formula, system, method, remark, result
surface reaction CH2C(CH2)CH2O(ads) → tmm(ads) + O(ads) on Ru(10-15), tmm: trimethylenemethane, harmonic transition-state theory on r2SCAN+rVV10//rev-vdW-DF2, the same calculation in rev-vdW-DF2 missed its lab check on barriers, "log10(kf/s⁻¹) at 200 °C 4.2; log10(kf/s⁻¹) at 300 °C 5.8; log10(kf/s⁻¹) at 400 °C 6.9; common logarithm of the rate constant of the back reaction in s⁻¹ per site, at 300 °C and unit coverages -5.4"
N2H4 + F → NH2NH + HF reaction with all species adsorbed on Mo(110), -, harmonic transition-state theory on r2SCAN+rVV10//rev-vdW-DF2, the same calculation in rev-vdW-DF2 missed its lab check on barriers; a lower minimum lies just before the saddle, log10 of the forward reaction rate per site in s⁻¹ at unit coverages and 200 °C 4.5; log10 of the forward reaction rate per site in s⁻¹ at unit coverages and 300 °C 5.8; log10 of the forward reaction rate per site in s⁻¹ at unit coverages and 400 °C 6.8